Computed values

| Formula | Space group | System | Functional | Result |
|---|---|---|---|---|
| Ca4SnPbTe6 | C2/m | - | PET-OMAD-S (machine-learned potential) | formation energy -1.19 eV per atom |
| ordered Mg0.2Hg0.8S0.2Te0.8 | I-4m2 | P = 4.5 GPa | PBEsol | calculated band gap 0.00 eV |
| GaSb3Se3Te3 | Pm | - | rVV10 | volume 30.0 Å³ per atom |
| B4PAsSb2 | Pmm2 | - | PBEsol | shear modulus (Hill average) 106.6 GPa; Young's modulus (Hill average) 249.3 GPa; Poisson's ratio (Hill average) 0.170; Vickers hardness (empirical estimate) 16.09 GPa; longitudinal speed of sound in a polycrystal 7.031 km/s |
| Ta2W | P4/nmm | - | r2SCAN | density 17.54 g/cm³; mean distance to the nearest neighbour 2.800 Å; lattice constant a 3.231 Å; lattice constant c 9.898 Å; mean distance from the W site to its 14 nearest neighbours 2.976 Å |
| aluminum phosphate | Cmmm | constrained to the AlAsO4 lattice | r2SCAN | calculated smallest direct gap 2.400 eV |
| HfRu3N4 | Pm-3m | - | PET-OMat-S (machine-learned potential) | volume 10.4 Å³ per atom |
| ordered GeS1.5Se0.5 | Pm | - | rVV10 | bulk modulus 39 GPa |